Calculated properties

- PtAl2 (space group Fm-3m), fluorite structure, [111] tension at a constant hydrostatic pressure of 8 GPa, other stress components relaxed, stress and strain relative to the hydrostatic state: r²SCAN (remark: past the first instability in r2SCAN) distance between the Pt-Al neighbours that the load stretches most (at 10% tensile strain) 2.639 Å, distance between the Pt-Al neighbours that the load stretches most (at 12.5% tensile strain) 2.676 Å, distance between the Pt-Al neighbours that the load stretches most (at 15% tensile strain) 2.721 Å, distance between the Pt-Al neighbours that the load stretches most (at 17.5% tensile strain) 2.771 Å, distance between the Pt-Al neighbours that the load stretches most (at 18.8% tensile strain) 2.795 Å, distance between the Pt-Al neighbours that the load stretches most (at 20% tensile strain) 2.820 Å